{"compound": "antipolar orthorhombic (Pbca) ZrO2 with Al on 12.5% of the cation sites and compensating vacancies on 3.12% of the O sites", "system": "clamped to the polar phase's (111) plane at 0% biaxial strain, in its own lowest orientation, one quasi-random Zr28Al4O62 cell", "method": "r2SCAN meta-GGA", "remark": "not checked against measurements", "shortest axis of the pseudocubic unit cell [Å]": 5.019, "intermediate pseudocubic lattice parameter [Å]": 5.086, "longest cell edge in the pseudocubic setting [Å]": 5.204}
{"compound": "non-polar orthorhombic HfO2 (space group Pbcn) co-doped with 6.25 cat.% Al and 6.25 cat.% Ta", "system": "εxx = εyy = -2% referred to the polar phase's (001) plane, this phase's own lowest-energy orientation, one SQS realization, Hf28Al2Ta2O64", "method": "DFT (PBEsol)", "remark": "not checked against measurements", "shortest axis of the pseudocubic unit cell [Å]": 4.881, "intermediate pseudocubic lattice parameter [Å]": 5.125, "longest cell edge in the pseudocubic setting [Å]": 5.677}
{"compound": "antipolar orthorhombic (Pbca) HfO2 with Gd on 6.25% of the cation sites and compensating vacancies on 1.56% of the O sites", "system": "clamped to the polar phase's (001) plane at -1% biaxial strain, in its own lowest orientation, one quasi-random Hf30Gd2O63 cell", "method": "DFT-LDA", "remark": "not checked against measurements", "shortest axis of the pseudocubic unit cell [Å]": 4.946, "intermediate pseudocubic lattice parameter [Å]": 5.060, "longest cell edge in the pseudocubic setting [Å]": 5.147}
{"compound": "vacancy-compensated Tb-doped ZrO2 in the antipolar Pbca structure, 12.5% Tb on cation sites, 3.12% V_O on O sites", "system": "zero stress, one Zr28Tb4O62 special quasirandom structure (SQS)", "method": "r2SCAN+rVV10", "remark": "not checked against measurements", "shortest axis of the pseudocubic unit cell [Å]": 5.088, "intermediate pseudocubic lattice parameter [Å]": 5.150, "longest cell edge in the pseudocubic setting [Å]": 5.280}
{"compound": "non-polar orthorhombic (Pbcn) Hf0.5Zr0.5O2", "system": "clamped to the polar phase's (101) plane at +2% biaxial strain, in its own lowest orientation, one quasi-random Hf16Zr16O64 cell", "method": "r2SCAN+rVV10", "remark": "not checked against measurements", "shortest axis of the pseudocubic unit cell [Å]": 4.999, "intermediate pseudocubic lattice parameter [Å]": 5.141, "longest cell edge in the pseudocubic setting [Å]": 5.591}
{"compound": "monoclinic P21/c Hf0.5Zr0.5O2 co-doped with Sr (6.25%) and Nb (12.5%) on the cation sublattice", "system": "zero stress, one Hf13Zr13Nb4Sr2O64 special quasirandom structure (SQS)", "method": "DFT-LDA", "remark": "not checked against measurements", "shortest axis of the pseudocubic unit cell [Å]": 5.083, "intermediate pseudocubic lattice parameter [Å]": 5.175, "longest cell edge in the pseudocubic setting [Å]": 5.224}
{"compound": "Ba/Nb-codoped HfO2 in the antipolar Pbca phase, 3.12 cation% Ba and 6.25 cation% Nb", "system": "zero stress, one Hf29Nb2BaO64 special quasirandom structure (SQS)", "method": "r2SCAN+rVV10", "remark": "not checked against measurements", "shortest axis of the pseudocubic unit cell [Å]": 5.008, "intermediate pseudocubic lattice parameter [Å]": 5.069, "longest cell edge in the pseudocubic setting [Å]": 5.236}
{"compound": "antipolar orthorhombic (Pbca) HfO2 with La on 6.25% of cation sites, compensating vacancies on 1.56% and uncompensated vacancies on 1.56% of O sites", "system": "zero stress, one Hf30La2O62 special quasirandom structure (SQS)", "method": "DFT-LDA", "remark": "not checked against measurements", "shortest axis of the pseudocubic unit cell [Å]": 4.969, "intermediate pseudocubic lattice parameter [Å]": 5.037, "longest cell edge in the pseudocubic setting [Å]": 5.200}
{"compound": "antipolar orthorhombic (Pbca) Hf0.5Zr0.5O2 with Ba on 3.12% of the cation sites and compensating vacancies on 1.56% of the O sites", "system": "clamped to the polar phase's (001) plane at -3% biaxial strain, in its own lowest orientation, one quasi-random Zr16Hf15BaO63 cell", "method": "r2SCAN+rVV10", "remark": "not checked against measurements", "shortest axis of the pseudocubic unit cell [Å]": 4.891, "intermediate pseudocubic lattice parameter [Å]": 5.114, "longest cell edge in the pseudocubic setting [Å]": 5.309}
{"compound": "nonpolar orthorhombic HfO2 (space group Pbcn) containing uncompensated V_O on 3.12% of the O sites", "system": "epitaxially matched to polar-phase (001) at -2% in-plane biaxial strain, oriented to minimize its own energy, Hf32O62 cell", "method": "r2SCAN meta-GGA", "remark": "not checked against measurements", "shortest axis of the pseudocubic unit cell [Å]": 4.927, "intermediate pseudocubic lattice parameter [Å]": 5.140, "longest cell edge in the pseudocubic setting [Å]": 5.722}
{"compound": "monoclinic P21/c HfO2 co-doped with Ca (3.12%) and Mo (3.12%) on the cation sublattice", "system": "zero stress, one Hf30CaMoO64 special quasirandom structure (SQS)", "method": "HSE06 hybrid DFT", "remark": "not checked against measurements", "shortest axis of the pseudocubic unit cell [Å]": 5.132, "intermediate pseudocubic lattice parameter [Å]": 5.176, "longest cell edge in the pseudocubic setting [Å]": 5.309}
{"compound": "monoclinic P21/c Hf0.5Zr0.5O2 doped with 6.25% Sn on the cation sites", "system": "εxx = εyy = +2% referred to the polar phase's (111) plane, this phase's own lowest-energy orientation, one SQS realization, Hf15Zr15Sn2O64", "method": "DFT (PBEsol)", "remark": "not checked against measurements", "shortest axis of the pseudocubic unit cell [Å]": 4.947, "intermediate pseudocubic lattice parameter [Å]": 5.113, "longest cell edge in the pseudocubic setting [Å]": 5.313}
{"compound": "tetragonal (P42/nmc) phase of Hf0.5Zr0.5O2 with cation-site Sc on 6.25% of cation sites and anion-site H on 3.12% of anion sites", "system": "zero stress, one Hf15Zr15Sc2O62H2 special quasirandom structure (SQS)", "method": "HSE06 hybrid DFT", "remark": "not checked against measurements", "shortest axis of the pseudocubic unit cell [Å]": 5.062, "intermediate pseudocubic lattice parameter [Å]": 5.062, "longest cell edge in the pseudocubic setting [Å]": 5.184}
{"compound": "Pca2₁ Hf0.5Zr0.5O2 with 12.5% Gd on cation sites, compensated by vacancies on 3.12% of O sites", "system": "εxx = εyy = -2% referred to the polar phase's (111) plane, this phase's own lowest-energy orientation, one SQS realization, Hf14Zr14Gd4O62", "method": "r2SCAN meta-GGA", "remark": "not checked against measurements", "shortest axis of the pseudocubic unit cell [Å]": 5.087, "intermediate pseudocubic lattice parameter [Å]": 5.125, "longest cell edge in the pseudocubic setting [Å]": 5.237}
{"compound": "antipolar orthorhombic (Pbca) ZrO2 with Sr on 6.25% of the cation sites and compensating vacancies on 3.12% of the O sites", "system": "clamped to the polar phase's (111) plane at +2% biaxial strain, in its own lowest orientation, one quasi-random Zr30Sr2O62 cell", "method": "r2SCAN+rVV10", "remark": "not checked against measurements", "shortest axis of the pseudocubic unit cell [Å]": 5.106, "intermediate pseudocubic lattice parameter [Å]": 5.176, "longest cell edge in the pseudocubic setting [Å]": 5.318}
{"compound": "vacancy-compensated Ca-doped ZrO2 in the antipolar Pbca structure, 6.25% Ca on cation sites, 3.12% V_O on O sites", "system": "εxx = εyy = +2% referred to the polar phase's (111) plane, this phase's own lowest-energy orientation, one SQS realization, Zr30Ca2O62", "method": "DFT (PBEsol)", "remark": "not checked against measurements", "shortest axis of the pseudocubic unit cell [Å]": 5.088, "intermediate pseudocubic lattice parameter [Å]": 5.148, "longest cell edge in the pseudocubic setting [Å]": 5.278}
{"compound": "HfO2 in the tetragonal P42/nmc structure with K replacing 6.25% of the cations, charge-balanced by vacancies on 4.69% of the O sites", "system": "zero stress, one Hf30K2O61 special quasirandom structure (SQS)", "method": "HSE06 hybrid DFT", "remark": "not checked against measurements; the tetragonal cell is distorted, and is tetragonal only on average", "shortest axis of the pseudocubic unit cell [Å]": 5.110, "intermediate pseudocubic lattice parameter [Å]": 5.113, "longest cell edge in the pseudocubic setting [Å]": 5.155}
{"compound": "vacancy-compensated Nd-doped ZrO2 in the antipolar Pbca structure, 6.25% Nd on cation sites, 1.56% V_O on O sites", "system": "εxx = εyy = 0% referred to the polar phase's (111) plane, this phase's own lowest-energy orientation, one SQS realization, Zr30Nd2O63", "method": "r2SCAN meta-GGA", "remark": "not checked against measurements", "shortest axis of the pseudocubic unit cell [Å]": 5.076, "intermediate pseudocubic lattice parameter [Å]": 5.134, "longest cell edge in the pseudocubic setting [Å]": 5.295}
{"compound": "antipolar orthorhombic (Pbca) Hf0.5Zr0.5O2 with Ho on 6.25% of the cation sites and compensating vacancies on 1.56% of the O sites", "system": "stress-free, one quasi-random Hf15Zr15Ho2O63 cell", "method": "DFT (PBEsol)", "remark": "not checked against measurements", "shortest axis of the pseudocubic unit cell [Å]": 5.023, "intermediate pseudocubic lattice parameter [Å]": 5.086, "longest cell edge in the pseudocubic setting [Å]": 5.245}
{"compound": "vacancy-compensated Ba-doped HfO2 in the antipolar Pbca structure, 6.25% Ba on cation sites, 3.12% V_O on O sites", "system": "εxx = εyy = -2% referred to the polar phase's (111) plane, this phase's own lowest-energy orientation, one SQS realization, Hf30Ba2O62", "method": "DFT (PBEsol)", "remark": "not checked against measurements", "shortest axis of the pseudocubic unit cell [Å]": 4.962, "intermediate pseudocubic lattice parameter [Å]": 5.085, "longest cell edge in the pseudocubic setting [Å]": 5.238}
{"compound": "Al/P-codoped HfO2 in the antipolar Pbca phase, 6.25 cation% Al and 6.25 cation% P", "system": "zero stress, one Hf28Al2P2O64 special quasirandom structure (SQS)", "method": "r2SCAN+rVV10", "remark": "not checked against measurements", "shortest axis of the pseudocubic unit cell [Å]": 4.998, "intermediate pseudocubic lattice parameter [Å]": 5.056, "longest cell edge in the pseudocubic setting [Å]": 5.152}
{"compound": "vacancy-compensated La-doped Hf0.5Zr0.5O2 in the antipolar Pbca structure, 12.5% La on cation sites, 3.12% V_O on O sites", "system": "εxx = εyy = -2% referred to the polar phase's (001) plane, this phase's own lowest-energy orientation, one SQS realization, Hf14Zr14La4O62", "method": "r2SCAN+rVV10", "remark": "not checked against measurements", "shortest axis of the pseudocubic unit cell [Å]": 5.009, "intermediate pseudocubic lattice parameter [Å]": 5.182, "longest cell edge in the pseudocubic setting [Å]": 5.314}
{"compound": "tetragonal (P42/nmc) Hf0.75Zr0.25O2 with Ca on 6.25% of the cation sites and compensating vacancies on 3.12% of the O sites", "system": "stress-free, one quasi-random Hf23Zr7Ca2O62 cell", "method": "DFT-LDA", "remark": "not checked against measurements; the tetragonal cell is distorted, and is tetragonal only on average", "shortest axis of the pseudocubic unit cell [Å]": 5.046, "intermediate pseudocubic lattice parameter [Å]": 5.049, "longest cell edge in the pseudocubic setting [Å]": 5.082}
{"compound": "vacancy-compensated Sr-doped Hf0.75Zr0.25O2 in the antipolar Pbca structure, 3.12% Sr on cation sites, 1.56% V_O on O sites", "system": "zero stress, one Hf23Zr8SrO63 special quasirandom structure (SQS)", "method": "DFT (PBEsol)", "remark": "not checked against measurements", "shortest axis of the pseudocubic unit cell [Å]": 5.004, "intermediate pseudocubic lattice parameter [Å]": 5.080, "longest cell edge in the pseudocubic setting [Å]": 5.240}